Calculated properties

CdPb<sub>2</sub>STe<sub>2</sub> (11-20) (No. 164), slab thickness = 4.3 Å
functional: HSEsol
ionization potential: 5.42 eV

Hf<sub>3</sub>S<sub>2</sub>Se<sub>3</sub>Te (No. 8), 2D sheet, layer count 2
functional: DFT (LDA)
remark: doubtful
E<sub>vac</sub> − E<sub>CBM</sub>: 5.19 eV

gamma-titanium monoaluminide (No. 123), Pb-on-Al substitution (Pb<sub>Al</sub>), sublattice concentration 1/16
functional: MACE-MPA-0 (machine-learned potential)
substitutional energy: 1.35 eV

SnVS<sub>2</sub>Se<sub>2</sub> (No. 8), Sb-on-Se substitution (Sb<sub>Se</sub>) (next to 1 Sn and 2 V), sublattice concentration 1/12
functional: HSE06+D3(BJ)
net spin magnetisation per cell: 9.335 Bohr magnetons
highest spin moment of any atom: 1.835 Bohr magnetons

CrP4, (001) film, about 11 Å thick
functional: DFT-r2SCAN
remark: doubtful
net magnetic moment μ: 0.14 μB/atom

K2Cu2Si3C (I4mm)
functional: PET-OMAD-S (machine-learned potential)
remark: doubtful: the cell and its end members may not have kept one structure
energy of mixing ΔE<sub>mix</sub> (reference states: KCuC<sub>2</sub> and KCuSi<sub>2</sub>, both in space group P4/mmm): 122.7 meV per atom

OsCs<sub>2</sub>Cl<sub>5</sub>Br (100) (No. 107), slab thickness = 7.3 Å
functional: HSE12s
theoretical E<sub>g</sub>: 1.85 eV

In<sub>8</sub>Mg<sub>4</sub>Ba (No. 12), neutral missing In atom (V<sub>In</sub>) (site 1 of 4), relative to the pure elements, supercell of 26 atoms
functional: DFT-PBEsol
defect formation enthalpy ΔH<sub>f</sub>: 0.91 eV

Pd<sub>3</sub>Pt<sub>4</sub> (010) (No. 71), slab thickness = 7.8 Å
functional: HISS
theoretical E<sub>g</sub>: 0.00 eV

Ni<sub>3</sub>Si<sub>4</sub> (001) (No. 12), slab thickness = 17.9 Å
functional: HISS
density of states within about 0.2 eV of the Fermi energy: 0.212 states/eV per atom

beta-gallia (No. 12), Ni-on-Ga substitution (Ni<sub>Ga</sub>) (6-fold site), x_Ni = 25%
functional: TASK
net spin magnetisation per cell: 1.001 Bohr magnetons
highest spin moment of any atom: 0.909 Bohr magnetons

CrMo<sub>2</sub>TiN<sub>4</sub> (No. 8), C-on-N substitution (C<sub>N</sub>) (next to 3 Cr and 3 Ti), sublattice concentration 1/16
functional: DFT-HSE06
remark: doubtful: the cells may differ in a second way, such as a distortion that only some of them made, so their differences needn't come from the stated change
net spin magnetisation per cell: 2.266 Bohr magnetons
highest spin moment of any atom: 2.421 Bohr magnetons

PbSi<sub>5</sub>Ge<sub>6</sub> (No. 156), neutral missing Ge atom (V<sub>Ge</sub>) (site 2 of 6), 36 atoms/cell
functional: DFT-HSE06
density of states within about 0.4 eV of the Fermi energy: 0.151 states/eV per atom

Hf<sub>2</sub>Bi<sub>4</sub>Cu<sub>4</sub>O<sub>8</sub>Se<sub>3</sub>S (No. 38)
functional: DFT-PBEsol
volume: 14.8 A^3/atom

Bi<sub>4</sub>Mg<sub>4</sub>CaBa (No. 65)
functional: DFT-HSE06
Ca–neighbour distance averaged over the 8 closest atoms: 3.722 Å

CaGeSeO<sub>6</sub> (11-20) (No. 149), slab thickness = 4.9 Å
functional: DFT-PBEsol
E<sub>vac</sub> − E<sub>CBM</sub>: 4.07 eV

Sn<sub>2</sub>CaRb<sub>2</sub>Se<sub>4</sub> (No. 12)
functional: DFT-r2SCAN
shortest nearest-neighbor distance: 2.625 Å

nickeline (nickel monoarsenide), neutral missing As atom (V<sub>As</sub>), 32-atom simulation cell, Ni-rich chemical potentials
functional: DFT-r2SCAN
defect formation enthalpy ΔH<sub>f</sub>: 0.76 eV

GaNiLa<sub>2</sub>Si<sub>2</sub> (100) (No. 44), slab thickness = 6.2 Å
functional: AM05
remark: doubtful: it includes the strain energy of another functional's geometry
surface formation energy: 1.45 J m-2

Al<sub>2</sub>RhIr (110) (No. 225), slab thickness = 6.3 Å
functional: sX-LDA
theoretical E<sub>g</sub>: 0.00 eV

Cd<sub>5</sub>S<sub>3</sub>SeTe (010) (No. 44), slab thickness = 8.5 Å
functional: DFT (LDA)
E<sub>vac</sub> − E<sub>CBM</sub>: 4.50 eV

ZrNi2Si (P63/mmc), (10-10) surface, 3.4 Å film
functional: DFT-PBEsol
density of states within about 0.2 eV of the Fermi energy: 0.819 states/eV per atom

Ga<sub>3</sub>NiCa<sub>3</sub> (No. 2), Zr-on-Ca substitution (Zr<sub>Ca</sub>) (next to 6 Ga and 2 Ni), sublattice concentration 1/12
functional: EV93
density of states within about 0.4 eV of the Fermi energy: 0.650 states/eV per atom

GaInCaF<sub>6</sub> (No. 149), neutral H interstitial (H<sub>i</sub>), 27 atoms/cell
functional: HISS
theoretical E<sub>LUMO</sub> − E<sub>HOMO</sub>: 2.299 eV
net spin magnetisation per cell: 1 Bohr magnetons
highest spin moment of any atom: 0.106 Bohr magnetons